- AlCr(110) surface in Imma, no. 74, 6.1 Å thick film: DFT-PBEsol (remark: doubtful) mean distance to the nearest neighbour 2.379 Å, distance between the film's outermost nuclei 4.969 Å, shortest distance between two atoms 2.161 Å
- Cs2PtHgBr6 in I4/mmm, (100) surface, 7.8 Å film: DFT-r2SCAN mean distance to the nearest neighbour 2.711 Å, distance between the film's outermost nuclei 6.778 Å, shortest distance between two atoms 2.446 Å
- Al5RhRu4, thin film exposing the (110) face, ~9 Å thick ({310} of the parent cubic lattice), outermost Al replaced by In: DFT-PBEsol mean distance to the nearest neighbour 2.555 Å, height between the outermost atoms 8.970 Å, distance from a replaced site to the nearest atom of the rest of the film 2.694 Å
- FeCo2Ni2 in R-3m, (10-11) surface, 6.4 Å film: DFT-PBEsol mean distance to the nearest neighbour 2.387 Å, distance between the film's outermost nuclei 5.677 Å, shortest distance between two atoms 2.353 Å
- Ti2WCo3Ge3 in Amm2, (010) surface, 20.9 Å film: DFT-PBEsol mean distance to the nearest neighbour 2.412 Å, distance between the film's outermost nuclei 19.81 Å, shortest distance between two atoms 2.288 Å
- CaYCu2Ge2 in P-3m1, (11-20) surface, 6.3 Å film: DFT-r2SCAN mean distance to the nearest neighbour 2.561 Å, distance between the film's outermost nuclei 4.404 Å, shortest distance between two atoms 2.339 Å
- Pt2TaSi3, thin film exposing the (010) face, roughly 9 angstroms thick, using the ordered phase's crystallographic axes, outermost tantalum atoms replaced by hafnium: DFT-PBEsol mean distance to the nearest neighbour 2.439 Å, height between the outermost atoms 7.967 Å, distance from a replaced site to the nearest atom of the rest of the film 2.625 Å
- Au8Ge(110) surface in I4/mmm, no. 139, 6.2 Å thick film: DFT-r2SCAN mean distance to the nearest neighbour 2.858 Å, distance between the film's outermost nuclei 4.107 Å, shortest distance between two atoms 2.844 Å